At the r2SCAN+D3(BJ) level, Bi$_{2}$Cu$_{2}$O$_{2}$SSe in P4mm, No. 99 shows a formation energy of -0.80 eV/atom. At the MACE-MPA-0 (machine-learned potential) level, CrMnO$_{6}$Sn in P312, No. 149 shows a lowest optical phonon at the zone centre (negative if imaginary) of 154.1 cm⁻¹.